Calculated properties

| Compound | System | Functional | Remark | Result |
|---|---|---|---|---|
| Cu(111) (clean surface) | ordered monolayer of the carboxylic acid C12H25NO2 (R-COOH → RCOO* + ½ H2, R = 11-aminoundecyl), grafting density 4.55 molecules/nm², 1 per simulation cell | rev-vdW-DF2 | not checked against measurements | energy change per molecule on reaction of the gas with the uncoated surface (negative if energy is released) -1.59 eV; reaction energy per unit area relative to the uncoated surface and gas-phase molecules (negative = favorable) -7.2 eV/nm²; bare-substrate work function 5.06 eV |
| bare α-Al2O3(0001) | ordered monolayer of the thiol C11H25NS (R-SH → RS* + H*, R = 11-aminoundecyl, H* on a surface anion), 2.56 molecules per nm², 1 per cell | rev-vdW-DF2 | not checked against measurements | energy change per molecule on reaction of the gas with the uncoated surface (negative if energy is released) -2.33 eV; reaction energy per unit area relative to the uncoated surface and gas-phase molecules (negative = favorable) -5.9 eV/nm² |
| pristine (-111) facet of monoclinic-phase ZrO2 | ordered monolayer of the amine C8H19N (R-NH2 → RNH2*, R = octyl), grafting density 2.25 molecules/nm², 1 per simulation cell | r2SCAN+rVV10 on rev-vdW-DF2 geometries | not checked against measurements | energy change per molecule on reaction of the gas with the uncoated surface (negative if energy is released) -2.04 eV |
| bare (101) surface of anatase TiO2 | ordered monolayer of the amine C4H11N (R-NH2 → RNH2*, R = butyl), grafting density 2.58 molecules/nm², 1 per simulation cell | BEEF-vdW on rev-vdW-DF2 geometries | not checked against measurements | energy change per molecule on reaction of the gas with the uncoated surface (negative if energy is released) -1.16 eV |
| Au(111) (clean surface) | ordered monolayer of the alkyne C10H18 (R-C≡CH → RCC* + ½ H2, R = octyl), grafting density 4.58 molecules/nm², 1 per simulation cell | r2SCAN+rVV10 on rev-vdW-DF2 geometries | not checked against measurements; without the herringbone reconstruction | energy change per molecule on reaction of the gas with the uncoated surface (negative if energy is released) -0.50 eV; bare-substrate work function 5.25 eV |
| α-quartz SiO2(0001) with 9.7 geminal silanols per nm² | ordered monolayer of the silanetriol C12H28O3Si (O-H* + R-Si(OH)3 → O-Si(OH)2R* + H2O, R = dodecyl), 4.87 molecules per nm², 1 per cell | r2SCAN+rVV10 on rev-vdW-DF2 geometries | not checked against measurements; the silanes aren't cross-linked; includes a rearrangement of the surface | energy change per molecule on reaction of the gas with the uncoated surface (negative if energy is released) -1.55 eV |
| W(110) (clean surface) | ordered monolayer of the thiol C12H26S (R-SH → RS* + ½ H2, R = dodecyl), grafting density 4.72 molecules/nm², 1 per simulation cell | r2SCAN+rVV10 on rev-vdW-DF2 geometries | not checked against measurements | energy change per molecule on reaction of the gas with the uncoated surface (negative if energy is released) -3.54 eV; bare-substrate work function 5.02 eV |
| clean Cu2O(111) surface | ordered monolayer of the phosphonic acid C12H11O3P (R-PO(OH)2 → RPO3H* + H*, R = biphenyl-4-yl, H* on a surface anion), grafting density 4.84 molecules/nm², 3 per simulation cell | BEEF-vdW on rev-vdW-DF2 geometries | not checked against measurements; a non-stoichiometric surface may be more stable; not every molecule is bonded to the surface; protons moved, so the layer isn't quite the equation's product; includes a rearrangement of the surface | energy change per molecule on reaction of the gas with the uncoated surface (negative if energy is released) -1.81 eV |
| Mo(110) (clean surface) | ordered monolayer of the alkyne C14H26 (R-C≡CH → RCC* + ½ H2, R = dodecyl), grafting density 4.77 molecules/nm², 1 per simulation cell | optB88-vdW on rev-vdW-DF2 geometries | not checked against measurements | energy change per molecule on reaction of the gas with the uncoated surface (negative if energy is released) -4.53 eV |
| bare monoclinic HfO2(-111) | ordered monolayer of the thiol C12H23F3S (R-SH → RS* + H*, R = 12,12,12-trifluorododecyl, H* on a surface anion), 4.58 molecules per nm², 2 per cell | BEEF-vdW on rev-vdW-DF2 geometries | not checked against measurements; protons moved, so the layer isn't quite the equation's product | energy change per molecule on reaction of the gas with the uncoated surface (negative if energy is released) -1.08 eV |
| bare Ag(111) | ordered monolayer of the carboxylic acid C5H10O2 (R-COOH → RCOO* + ½ H2, R = butyl), 4.63 molecules per nm², 1 per cell | BEEF-vdW on rev-vdW-DF2 geometries | not checked against measurements | energy change per molecule on reaction of the gas with the uncoated surface (negative if energy is released) -0.24 eV; bare-substrate work function 4.64 eV |
| Ru(0001) (clean surface) | ordered monolayer of the carboxylic acid C11H5F17O2 (R-COOH → RCOO* + ½ H2, R = 1H,1H,2H,2H-perfluorodecyl), grafting density 3.17 molecules/nm², 2 per simulation cell | r2SCAN+rVV10 on rev-vdW-DF2 geometries | not checked against measurements | energy change per molecule on reaction of the gas with the uncoated surface (negative if energy is released) -2.29 eV; bare-substrate work function 5.17 eV |